* the gas-phase dissociative electron attachment e⁻ + MoMeF2 → MoMeF⁻ + F: B2GP-PLYP-D3(BJ)//ωB97X-D3(BJ) (remark: not checked against measurements; a ground state's spin is unsure) thermodynamic threshold energy at 0 K 4.49 eV
* the gas-phase dissociative electron attachment e⁻ + PtO(OH)2 → Pt(OH)2⁻ + O: B2GP-PLYP-D3(BJ)//ωB97X-D3(BJ) (remark: not checked against measurements) thermodynamic threshold energy at 0 K 0.89 eV
* gas-phase dissociative electron attachment e⁻ + SiEt2Cl2 → SiEt2Cl + Cl⁻: ωB97M-V//ωB97X-D3(BJ) (remark: not checked against measurements) thermodynamic threshold energy at 0 K 1.47 eV
* gas-phase dissociative ionization e⁻ + BH2(OiPr) → BH2 + OiPr⁺ (rearranged) + 2 e⁻: ωB97M-V//ωB97X-D3(BJ) (remark: not checked against measurements) thermodynamic threshold energy at 0 K 11.65 eV
* ion-pair production in the gas phase (e + GaClBr2 → GaBr2⁺ + Cl⁻ + e): ωB97M-V//ωB97X-D3(BJ) (remark: not checked against measurements) thermodynamic threshold energy at 0 K 8.27 eV
* gas-phase electron–WCl(NH2) collision process yielding the W(NH2)⁺ fragment ion, a neutral Cl atom and 2 free electrons: r²SCAN-D4//ωB97X-D3(BJ) (remark: not checked against measurements; a ground state's spin is unsure) thermodynamic threshold energy at 0 K 11.49 eV
* the gas-phase dissociative electron attachment e⁻ + SiMe2Br → SiMe2 + Br⁻: r²SCAN-D4//ωB97X-D3(BJ) (remark: not checked against measurements) thermodynamic threshold energy at 0 K 0.13 eV
* the gas-phase dissociative ionization e⁻ + BF3(NH3) → BF2(NH3) + F⁺ + 2 e⁻: ωB97M-V//ωB97X-D3(BJ) (remark: not checked against measurements) thermodynamic threshold energy at 0 K 24.85 eV
* gas-phase EI fragmentation pathway BeH2 + e⁻ → BeH + H⁺ + 2e⁻: B2GP-PLYP-D3(BJ)//ωB97X-D3(BJ) (remark: not checked against measurements) thermodynamic threshold energy at 0 K 17.45 eV
* the gas-phase ion-pair formation e⁻ + CrF → Cr⁺ + F⁻ + e⁻: r²SCAN-D4//ωB97X-D3(BJ) (remark: not checked against measurements) thermodynamic threshold energy at 0 K 9.05 eV
* Cl⁻ production by DEA to gas-phase SnH3Cl with SnH3 as the neutral fragment: B2GP-PLYP-D3(BJ)//ωB97X-D3(BJ) (remark: not checked against measurements) thermodynamic threshold energy at 0 K 0.41 eV
* gas-phase EI fragmentation pathway MoCl3(NH2) + e⁻ → MoCl2(NH2) + Cl⁺ + 2e⁻: B2GP-PLYP-D3(BJ)//ωB97X-D3(BJ) (remark: not checked against measurements) thermodynamic threshold energy at 0 K 16.32 eV
* gas-phase dissociative ionization e⁻ + Sb(SiMe3)2 → Sb(SiMe3) + SiMe3⁺ + 2 e⁻: B2GP-PLYP-D3(BJ)//ωB97X-D3(BJ) (remark: not checked against measurements) thermodynamic threshold energy at 0 K 8.71 eV
* gas-phase dissociative electron attachment e⁻ + GeEt2 → GeEt⁻ + C2H5: B2GP-PLYP-D3(BJ)//ωB97X-D3(BJ) (remark: not checked against measurements) thermodynamic threshold energy at 0 K 1.72 eV
* dissociative ionization of gaseous Ni(CO)(PF3) by electron impact to give Ni(CO) + PF3⁺ + 2 e⁻: ωB97M-V//ωB97X-D3(BJ) (remark: not checked against measurements) thermodynamic threshold energy at 0 K 12.93 eV
* gas-phase ion-pair formation e⁻ + ReO2Me → ReO2⁻ + CH3⁺ + e⁻: r²SCAN-D4//ωB97X-D3(BJ) (remark: not checked against measurements) thermodynamic threshold energy at 0 K 11.15 eV
* gas-phase negative ion formation via e⁻ + GeH2(OH)2 → GeH(OH)2⁻ + H: B2GP-PLYP-D3(BJ)//ωB97X-D3(BJ) (remark: not checked against measurements) thermodynamic threshold energy at 0 K 1.58 eV
* the gas-phase dissociative electron attachment e⁻ + AlFBr2 → AlBr2⁻ + F: B2GP-PLYP-D3(BJ)//ωB97X-D3(BJ) (remark: not checked against measurements) thermodynamic threshold energy at 0 K 4.07 eV
* gas-phase negative ion formation via e⁻ + CrCl3 → CrCl2⁻ + Cl: CCSD(T)//ωB97X-D3(BJ) (remark: not checked against measurements; some of this molecule's thresholds have a large triples correction) thermodynamic threshold energy at 0 K 0.44 eV
* gas-phase electron–InH3(CO) collision process yielding the InH2(CO)⁺ fragment ion, a neutral H atom and 2 free electrons: r²SCAN-D4//ωB97X-D3(BJ) (remark: not checked against measurements) thermodynamic threshold energy at 0 K 9.39 eV
* the gas-phase dissociative electron attachment e⁻ + CrF2 → CrF⁻ + F: ωB97M-V//ωB97X-D3(BJ) (remark: not checked against measurements) thermodynamic threshold energy at 0 K 4.22 eV
* the gas-phase dissociative ionization e⁻ + Co(SiH3)(CO) → Co(CO) + SiH3⁺ + 2 e⁻: r²SCAN-D4//ωB97X-D3(BJ) (remark: not checked against measurements) thermodynamic threshold energy at 0 K 10.87 eV
* gas-phase dissociative ionization e⁻ + SiHMe3 → SiMe3 + H⁺ + 2 e⁻: PBE0-D3(BJ)//ωB97X-D3(BJ) (remark: not checked against measurements) thermodynamic threshold energy at 0 K 17.43 eV
* gas-phase dissociative ionization e⁻ + NiCl2(py) → NiCl(py) + Cl⁺ + 2 e⁻, py: pyridine: PBE0-D3(BJ)//ωB97X-D3(BJ) (remark: not checked against measurements) thermodynamic threshold energy at 0 K 16.39 eV
* gas-phase ion-pair formation e⁻ + NiCl2(thf) → NiCl(thf)⁺ + Cl⁻ + e⁻, thf: tetrahydrofuran: ωB97M-V//ωB97X-D3(BJ) (remark: not checked against measurements) thermodynamic threshold energy at 0 K 7.21 eV
* the gas-phase dissociative ionization e⁻ + TeH → Te + H⁺ + 2 e⁻: CCSD(T)//ωB97X-D3(BJ) (remark: not checked against measurements) thermodynamic threshold energy at 0 K 16.30 eV
* gas-phase dissociative ionization e⁻ + Fe(allyl)2 → Fe(allyl) + allyl⁺ + 2 e⁻: B2GP-PLYP-D3(BJ)//ωB97X-D3(BJ) (remark: not checked against measurements; a ground state's spin is unsure) thermodynamic threshold energy at 0 K 11.42 eV
* the gas-phase ion-pair formation e⁻ + C2F6 → CF3⁺ + CF3⁻ + e⁻, parent molecule: hexafluoroethane: r²SCAN-D4//ωB97X-D3(BJ) (remark: not checked against measurements) thermodynamic threshold energy at 0 K 11.40 eV
* gas-phase ion-pair formation e⁻ + InCl2(dmp) → InCl(dmp)⁺ + Cl⁻ + e⁻, dmp: 3-dimethylaminopropyl: ωB97M-V//ωB97X-D3(BJ) (remark: not checked against measurements) thermodynamic threshold energy at 0 K 6.51 eV
* the gas-phase dissociative electron attachment e⁻ + AlMe(vinyl) → Al(vinyl)⁻ + CH3: ωB97M-V//ωB97X-D3(BJ) (remark: not checked against measurements) thermodynamic threshold energy at 0 K 1.76 eV
* the gas-phase dissociative ionization e⁻ + PdI2 → PdI⁺ + I + 2 e⁻: r²SCAN-D4//ωB97X-D3(BJ) (remark: not checked against measurements; includes a large, rough spin-orbit shift; a ground state's spin is unsure) thermodynamic threshold energy at 0 K 10.47 eV
* gas-phase dissociative electron attachment e⁻ + SiMe(OEt) → SiMe⁻ + OEt: CCSD(T)//ωB97X-D3(BJ) (remark: not checked against measurements; a structure keeps a stray imaginary mode) thermodynamic threshold energy at 0 K 3.92 eV